Calculated properties

HSE gives monoclinic SbI in C2/m, No. 12 a theoretical band gap of 1.34 eV.

G0W0 with spin-orbit coupling gives SbTeBr in Pnma a theoretical band gap of 1.46 eV.